With SCAN+rVV10, we obtain for intermetallic Sc5AuCu4 (P4/mmm) (remark: doubtful: it includes the strain energy of another functional's geometry) a formation energy per atom of -0.50 eV/atom.

Calculations on intermetallic TiCoNi4Al4 (Cm) with vdW-DF2 (remark: doubtful: it includes the strain energy of another functional's geometry) yield a formation energy per atom of -0.54 eV/atom.